First-principles data

[ωB97X-D3(BJ)] gaseous V(SiMe3)Cl3⁺, triplet, rearranged, cation of: trichloro(trimethylsilyl)vanadium: stockholder (Hirshfeld) charge on V = 0.42 e, least positive Hirshfeld partial charge among the chlorine atoms = -0.08 e, max. Hirshfeld charge on one Cl atom = 0.08 e, Hirshfeld ρ_s(V) = 1.83, minimum Cl atomic spin population (Hirshfeld) = 0.02, highest Hirshfeld atomic spin density on any Cl atom = 0.04
[ωB97X-D3(BJ)] gaseous V(NtBu)I3⁺, doublet, cation of: (tert-butylimido)triiodovanadium: stockholder (Hirshfeld) charge on V = 0.28 e, Hirshfeld charge of the tert-butylimido group = 0.17 e, least positive Hirshfeld partial charge among the iodine atoms = 0.10 e, max. Hirshfeld charge on one I atom = 0.23 e, Hirshfeld ρ_s(V) = -0.07, spin population on the N-t-Bu fragment from Hirshfeld analysis = 0.03